DFT results

According to r2SCAN+rVV10 with HSE06 band edges, the GeF2(100)/Cu2HgGeS4(110) heterojunction has a band offset VBM(GeF2) − VBM(Cu2HgGeS4) of -1.31 eV and a band offset CBM(GeF2) − CBM(Cu2HgGeS4) of 2.75 eV.

At the r2SCAN+rVV10 with HSE06 band edges level, C2/c Li3TaO4(001) on P63/mmc MoTe2(0001) shows a band offset VBM(Li3TaO4) − VBM(MoTe2) of -2.27 eV and a band offset CBM(Li3TaO4) − CBM(MoTe2) of 2.68 eV.

According to r2SCAN+rVV10 with HSE06 band edges, Cc Cu2SiS3(010) on F-43m ErNiSb(110) (remark: 4f levels left out) has a band offset VBM(Cu2SiS3) − VBM(ErNiSb) of -0.838 eV and a band offset CBM(Cu2SiS3) − CBM(ErNiSb) of 1.27 eV.

At the r2SCAN+rVV10 with HSE06 band edges level, the Sr2GeSe4(010)/LiAlGe(110) heterojunction shows a band offset VBM(Sr2GeSe4) − VBM(LiAlGe) of -2.66 eV and a band offset CBM(Sr2GeSe4) − CBM(LiAlGe) of -0.350 eV.

At the r2SCAN+rVV10 level, Pm-3m ScPt(110) on P-421c Pd4S(100) shows a separation work of 3.58 J m-2, a shortest interatomic distance across the interface of 2.49 Å and a contact potential across the interface of -1.16 eV.

According to r2SCAN+rVV10 with HSE06 band edges, P-3m1 Ta2C(10-10) on Pnma LaYO3(110) (remark: this method failed a lab check: a barrier's change between two metals on one substrate) has an n-type SBH of 2.16 eV and a p-type SBH of 4.19 eV.

According to r2SCAN+rVV10 with HSE06 band edges, monolayer ZnPS3 stacked on monolayer MgPSe3 (remark: this method failed a lab check: barrier for holes) has a band offset VBM(MgPSe3) − VBM(ZnPS3) of 0.191 eV.

According to r2SCAN+rVV10, CdTe(110) covered by SrGa4O7(001) has a separation work of 0.769 J m-2, a shortest interatomic distance across the interface of 2.17 Å and an interface dipole potential of 0.837 eV.